Calculated properties

PBEsol (partly with r²SCAN force constants) + T-matrix and Boltzmann transport run on zinc-blende silicon carbide, arsenic-for-silicon substitution, defect charge +1, carrier-phonon scattering not included (remark: the same calculation in r2SCAN missed its lab check on dopants that give free carriers; the defect's scattering is probably a little low; may not be converged in the phonon mesh) finished: defect concentration nd that lowers κL by 10% at 300 K = 5.8e+18 per cm³, defect concentration nd that lowers κL by 50% at 300 K = 1.1e+20 per cm³
PBEsol (partly with r²SCAN force constants) + T-matrix and Boltzmann transport run on zinc selenide, boron-for-zinc substitution, defect charge +1, carrier-phonon scattering not included (remark: the same calculation in r2SCAN missed its lab check on dopants that give free carriers; the defect's scattering is probably a little low) finished: defect concentration nd that lowers κL by 10% at 300 K = 4.2e+19 per cm³, defect concentration nd that lowers κL by 50% at 300 K = 7.3e+20 per cm³
HSE06 (partly with r²SCAN force constants) + T-matrix and Boltzmann transport run on zinc-blende aluminum phosphide [F-43m], antimony-for-aluminum substitution, defect charge +2, carrier-phonon scattering not included (remark: the same calculation in r2SCAN missed its lab check on dopants that give free carriers; the defect's scattering is probably a little low) finished: defect concentration nd that lowers κL by 10% at 300 K = 3.3e+18 per cm³, defect concentration nd that lowers κL by 50% at 300 K = 5.9e+19 per cm³
r²SCAN + T-matrix and Boltzmann transport run on zinc-blende boron arsenide, chromium at an interstitial site, electrically neutral (remark: this method missed its lab check) finished: defect concentration nd that lowers κL by 10% at 300 K = 2.6e+17 per cm³, defect concentration nd that lowers κL by 50% at 300 K = 2.7e+18 per cm³
PBEsol (partly with r²SCAN force constants) + T-matrix and Boltzmann transport run on magnesium oxide, erbium-for-magnesium substitution, defect charge +1, carrier-phonon scattering not included (remark: the same calculation in r2SCAN missed its lab check on dopants that give free carriers; the defect's scattering is probably a little low) finished: defect concentration nd that lowers κL by 10% at 300 K = 1.7e+19 per cm³, defect concentration nd that lowers κL by 50% at 300 K = 2.5e+20 per cm³
HSE06 (partly with r²SCAN force constants) + T-matrix and Boltzmann transport run on zinc-blende Ge0.5Si0.5, iron at an interstitial site, neutral defect with 2 unpaired electrons, host modeled as ordered (remark: the same calculation in r2SCAN missed its lab check; leaves out scattering by the defect's spin or reorientation; from a small supercell, whose images affect the defect strongly; the real, disordered material conducts heat much less well) finished: defect concentration nd that lowers κL by 10% at 300 K = 1.1e+19 per cm³, defect concentration nd that lowers κL by 50% at 300 K = 1.4e+20 per cm³
HSE06 (partly with r²SCAN force constants) + T-matrix and Boltzmann transport run on aluminum nitride, lanthanum-for-aluminum substitution, neutral defect, directionally averaged (remark: the same calculation in r2SCAN missed its lab check; from a small supercell, whose images affect the defect strongly) finished: defect concentration nd that lowers κL by 10% at 300 K = 1.5e+18 per cm³, defect concentration nd that lowers κL by 50% at 300 K = 3.5e+19 per cm³
r²SCAN + T-matrix and Boltzmann transport run on silicon, arsenic on a lattice site, defect charge +1, carrier-phonon scattering not included (remark: this method missed its lab check on dopants that give free carriers) finished: defect concentration nd that lowers κL by 10% at 300 K = 1.1e+19 per cm³, defect concentration nd that lowers κL by 50% at 300 K = 1.9e+20 per cm³
PBEsol (partly with r²SCAN force constants) + T-matrix and Boltzmann transport run on α-alumina [R-3c], nitrogen-for-oxygen substitution, charge state -1, free-carrier scattering neglected, directionally averaged (remark: the same calculation in r2SCAN missed its lab check on dopants that give free carriers; the defect's scattering is probably a little low) finished: defect concentration nd that lowers κL by 10% at 300 K = 3.7e+20 per cm³
r²SCAN + T-matrix and Boltzmann transport run on rutile tin dioxide, hafnium-for-tin substitution, neutral defect, directionally averaged (remark: this method missed its lab check) finished: defect concentration nd that lowers κL by 10% at 300 K = 4.2e+19 per cm³, defect concentration nd that lowers κL by 50% at 300 K = 8.4e+20 per cm³
r²SCAN + T-matrix and Boltzmann transport run on BN [F-43m], interstitial Cu, charge +1, no free-carrier scattering (remark: this method missed its lab check on dopants that give free carriers; the defect's scattering is probably a little low; may not be converged in the phonon mesh) finished: defect concentration nd that lowers κL by 10% at 300 K = 2.5e+18 per cm³, defect concentration nd that lowers κL by 50% at 300 K = 3.4e+19 per cm³
r²SCAN + T-matrix and Boltzmann transport run on wurtzite BeO [P63mc], B on Be's site, charge -1, B relaxed off the site, no free-carrier scattering, averaged over directions (remark: this method missed its lab check on dopants that give free carriers; the defect's scattering is probably a little low) finished: defect concentration nd that lowers κL by 10% at 300 K = 5.1e+18 per cm³, defect concentration nd that lowers κL by 50% at 300 K = 5.5e+19 per cm³